With PBEsol ΔSCF on r²SCAN geometries, we obtain for a vacant selenium site in 2H-WSe2 (2H polytype, at the measured lattice, charge 0, atom: Se with 3 W at 2.49 Å, 3.5 Å from the defect) (remark: such values missed their lab check, which had only other elements) a core-level Se 3d binding-energy shift (relative to the perfect crystal) of -0.08 eV.
Calculations on a complex of a substitutional selenium atom and a substitutional germanium atom in diamond cubic Si (space group Fd-3m, cubic) (charge 0, atom: Se with 3 Si at 2.49 to 2.53 Å and 1 Ge at 2.68 Å, part of the defect) with PBEsol ΔSCF on r²SCAN geometries (remark: such values missed their lab check, which had only other elements; one k-point can split like atoms by about 0.3 eV; less sure, as charge may have moved towards the hole) yield a core-level Se 3d binding-energy shift (relative to Se on Si's site at charge 0) of -0.08 eV.